amorphous HfO2 with 6.7×10¹⁴ OH/cm², SnCl4 adsorbed, supercell area of 1.19 nm² | transition-state theory on ωB97M-V//r²SCAN+rVV10 (remark: not checked against measurements; one patch of a glass that a learned potential made) | Arrhenius E_des for intact molecular desorption at 250 °C 2.06 eV | lg(k_des/s⁻¹), molecular desorption, T = 150 °C -6.7 | lg(k_des/s⁻¹), molecular desorption, T = 250 °C -1.9 | lg(k_des/s⁻¹), molecular desorption, T = 350 °C 1.2 | lg(k_des/s⁻¹), molecular desorption, T = 450 °C 3.5
amorphous SiO2 with 4.1×10¹⁴ OH/cm², reaction O-H* + Ru(EtCp)2 → O-Ru(EtCp)* + EtCpH (Ru(EtCp)2 = bis(ethylcyclopentadienyl)ruthenium) at a full inhibitor layer of butyl(dimethylamino)dimethylsilane (bound by SiMe2(nBu)(NMe2) + H* → SiC6H15* + C2H7N; 2.1 per nm²), less one molecule per cell,, supercell area of 1.45 nm² | optB88-vdW//r²SCAN+rVV10 (remark: not checked against measurements; one patch of a glass that a learned potential made; the separated products may be too high; the slab has a lower form) | reaction energy to the fully separated products, referenced to the separated reactants 1.52 eV
adsorbed CH2CHCHCCH2 on Ni–Si-terminated NiSi(010) (lattice constants ordered b < a < c) | detailed balance with unit sticking on RPBE//rev-vdW-DF2 (remark: the same calculation in rev-vdW-DF2 missed its lab check on binding energies) | log10 of the desorption rate constant in s⁻¹ at 200 °C 0.1 | log10 of the desorption rate constant in s⁻¹ at 300 °C 3.6 | log10 of the desorption rate constant in s⁻¹ at 400 °C 6.0
Σ37 (610)[001] symmetric tilt grain boundary in bcc Mo | GGA-PBEsol (remark: the same calculation in r2SCAN missed its lab check) | γGB 1.849 J/m²
polar orthorhombic (Pca21) HfO2 with Al on 6.25% of the cation sites, Ce on 3.12% of the cation sites and compensating vacancies on 1.56% of the O sites, stress-free, one quasi-random Hf29Al2CeO63 cell, single domain, axis 1 the long one and 3 along the polarization as counted from fluorite | r²SCAN+rVV10 | piezoelectric tensor component e33 at fixed internal coordinates 0.57 C/m² | internal-strain term of e33 -2.13 C/m² | elastic constant C33 without internal-strain relaxation 447 GPa
amorphous Al2O3 with 7.2×10¹⁴ OH/cm², (dimethylamino)dimethyl(octyl)silane adsorbed, 2.22 nm² supercell, gas pressure 10 Pa | transition-state theory on optB88-vdW//r²SCAN+rVV10 (remark: not checked against measurements; crowded by its periodic images; one patch of a glass that a learned potential made; the slab has a lower form) | log10 of the equilibrium fractional coverage by the intact molecule at 250 °C, ignoring reactions -0.8
nitrogen vacancy near the Si3N4/Si(001) interface, a-Si3N4 side, 3.3 Å from interface 2, site with 3 Si nearest neighbors | HSE06 hybrid DFT (remark: one site in one model; shallow levels aren't counted) | charge state of lowest formation energy with EF at the silicon valence band edge 0.00 e | q at EF = E_CBM of Si -1 e
a-InGaZnO4 containing one V_O, 1 In, 1 Ga and 2 Zn in the first coordination shell of the O site, averaged over 6 sites | HSE06 hybrid DFT (remark: a learned potential made the glass; not checked against measurements; the RPA puts such levels lower in energy; some of its traps are shallow in r2SCAN, and may ionise in a larger cell) | (+2/0) transition level below the conduction band -0.46 eV | CTL (+2/0) depth from the CBM, including any downhill hop at each charge -0.38 eV
*CH2CHCO → *CHCHCO + *H over Ru(0001) | harmonic transition-state theory on RPBE//rev-vdW-DF2 | log10 of the forward rate coefficient in s⁻¹ at 200 °C 11.5 | log10 of the forward rate coefficient in s⁻¹ at 300 °C 11.8 | log10 of the forward rate coefficient in s⁻¹ at 400 °C 12.0 | log10 of the backward rate constant in site⁻¹ s⁻¹ at 300 °C and unit coverages 8.2
amorphous In-Zn-O with In:Zn = 1:3, O atom (neighbours Zn at 1.90 Å (which has 4 O), Zn at 2.04 Å (5 O), In at 2.09 Å (5 O), Zn at 2.22 Å (5 O)), quenched structure 2, no defects, broadening of 1 eV, energy axis shifted so the ZnO peak matches experiment | r²SCAN with a full core hole (remark: such values missed their lab check; a learned potential made the glass) | O K-edge XANES onset energy at σ = 0.25 Mb 531.66 eV | O K-edge absorption centroid position in the 528–548 eV window 538.52 eV | photon energy of the 1st of 2 absorption maxima at the oxygen K edge 533.4 eV | photon energy of O K-edge absorption peak 2 of 2 538.9 eV
LiF(100), reaction LiBr* → Li vacancy + LiBr(g) at a top Li atom (originally bonded to 5 F), cell area 1.18 nm² | HSE06-D3(BJ)//r²SCAN+rVV10 (remark: not checked against measurements) | energy to desorb the etch product 3.60 eV
amorphous multicomponent oxide with In, Ga and Zn cations in a mole ratio of 1:3:2, O atom (bonded to 2 Ga and 1 Zn; 3.65 Å from the defect) at interstitial H (charge -1; as H on metal; nearest metals Zn at 1.6 Å, Ga at 1.8 Å, Zn at 2.8 Å, Zn at 2.9 Å and Ga at 2.9 Å) | HSE06 on r²SCAN geometries (remark: such values missed their lab check; a learned potential made the glass; usually not the lowest form at this charge) | nuclear quadrupole coupling constant C_Q of ¹⁷O 5.81 MHz